Calculated properties

According to DD-PBE0 on HSE06 geometries, F on O's site next to F on O's site in α-Al2O3 (R-3c) (charge +1, spin 1/2, about C2 symmetry, nucleus: Al with 4 O at 1.80 to 1.99 Å, with the most spin, mean of 2 alike) (remark: this charge is never the stable one; the isotropic part lacks core polarization) has an isotropic ²⁷Al hyperfine coupling a of 609 MHz and an axial ²⁷Al hyperfine coupling b (A∥ = a + 2b) of 24.9 MHz.